Computed values

Q: What does HSE06 on r2SCAN+rVV10 geometries give for orthorhombic antipolar Hf0.5Zr0.5O2 (space group No. 61, Pbca) containing lutetium on 6.25% of its cation sites and charge-balancing oxygen vacancies on 1.56% of its O sites (in-plane lattice fixed to the polar phase's (111) plane at 0% biaxial strain, most stable orientation of this phase, one Hf15Zr15Lu2O63 special quasirandom structure) (remark: not checked against measurements)?
A: The highest occupied electronic level measured from that of the polar Pca2_1 film, with energies lined up at the anions is -0.10 eV and the conduction-band-minimum shift from the polar Pca21 film's value, anion-aligned is 0.03 eV.

Q: What does HSE06 on r2SCAN+rVV10 geometries give for HfO2 in the orthorhombic Pbcn structure with 6.25% Sn substitution on the cation sublattice (in-plane lattice fixed to the polar phase's (001) plane at +2% biaxial strain, most stable orientation of this phase, one Hf30Sn2O64 special quasirandom structure) (remark: not checked against measurements)?
A: The highest occupied electronic level measured from that of the polar Pca2_1 film, with energies lined up at the anions is -0.10 eV and the conduction-band-minimum shift from the polar Pca21 film's value, anion-aligned is -0.15 eV.

Q: What does HSE06 on r2SCAN+rVV10 geometries give for orthorhombic antipolar HfO2 (space group No. 61, Pbca) containing yttrium on 12.5% of its cation sites and charge-balancing oxygen vacancies on 3.12% of its O sites (in-plane lattice fixed to the polar phase's (111) plane at -2% biaxial strain, most stable orientation of this phase, one Hf28Y4O62 special quasirandom structure) (remark: not checked against measurements)?
A: The highest occupied electronic level measured from that of the polar Pca2_1 film, with energies lined up at the anions is -0.07 eV and the conduction-band-minimum shift from the polar Pca21 film's value, anion-aligned is 0.11 eV.

Task: estimate the HSE06 on r2SCAN+rVV10 geometries result for tetragonal (P42/nmc) HfO2 with La on 6.25% of the cation sites and compensating vacancies on 1.56% of the O sites (clamped to the polar phase's (111) plane at -2% biaxial strain, in its own lowest orientation, one quasi-random Hf30La2O63 cell) (remark: not checked against measurements; the tetragonal cell is distorted, and is tetragonal only on average).
Answer: highest occupied electronic level measured from that of the polar Pca2_1 film, with energies lined up at the anions 0.01 eV and conduction-band-minimum shift from the polar Pca21 film's value, anion-aligned 0.75 eV

Q: What does HSE06 on r2SCAN+rVV10 geometries give for tetragonal (P42/nmc) Hf0.5Zr0.5O2 doped with 12.5 at.% Ti (cation basis) (in-plane lattice fixed to the polar phase's (001) plane at +2% biaxial strain, most stable orientation of this phase, one Hf14Zr14Ti4O64 special quasirandom structure) (remark: not checked against measurements; the tetragonal cell is distorted, and is tetragonal only on average)?
A: The highest occupied electronic level measured from that of the polar Pca2_1 film, with energies lined up at the anions is -0.08 eV and the conduction-band-minimum shift from the polar Pca21 film's value, anion-aligned is 0.31 eV.

Task: estimate the HSE06 on r2SCAN+rVV10 geometries result for ZrO2, o-phase, Pbca, antipolar (epitaxially strained to the (011) plane of the polar phase at -1% biaxial strain, in its own lowest-energy orientation) (remark: not checked against measurements).
Answer: highest occupied electronic level measured from that of the polar Pca2_1 film, with energies lined up at the anions -0.14 eV and conduction-band-minimum shift from the polar Pca21 film's value, anion-aligned -0.18 eV

Task: estimate the HSE06 on r2SCAN+rVV10 geometries result for polar orthorhombic (Pca21) ZrO2 with Nd on 6.25% of the cation sites and compensating vacancies on 1.56% of the O sites (clamped to the polar phase's (111) plane at +2% biaxial strain, in its own lowest orientation, one quasi-random Zr30Nd2O63 cell) (remark: not checked against measurements; 4f levels left out).
Answer: highest occupied electronic level measured from that of the polar Pca2_1 film, with energies lined up at the anions 0.00 eV and conduction-band-minimum shift from the polar Pca21 film's value, anion-aligned 0.00 eV

Q: What does HSE06 on r2SCAN+rVV10 geometries give for orthorhombic antipolar Hf0.5Zr0.5O2 (space group No. 61, Pbca) containing beryllium on 3.12% of its cation sites and charge-balancing oxygen vacancies on 1.56% of its O sites (in-plane lattice fixed to the polar phase's (111) plane at -2% biaxial strain, most stable orientation of this phase, one Zr16Hf15BeO63 special quasirandom structure) (remark: not checked against measurements)?
A: The highest occupied electronic level measured from that of the polar Pca2_1 film, with energies lined up at the anions is 0.04 eV and the conduction-band-minimum shift from the polar Pca21 film's value, anion-aligned is 0.02 eV.

Task: estimate the HSE06 on r2SCAN+rVV10 geometries result for antipolar orthorhombic (Pbca) HfO2 with Be on 3.12% of the cation sites and compensating vacancies on 1.56% of the O sites (clamped to the polar phase's (001) plane at +2% biaxial strain, in its own lowest orientation, one quasi-random Hf31BeO63 cell) (remark: not checked against measurements).
Answer: highest occupied electronic level measured from that of the polar Pca2_1 film, with energies lined up at the anions -0.18 eV and conduction-band-minimum shift from the polar Pca21 film's value, anion-aligned -0.22 eV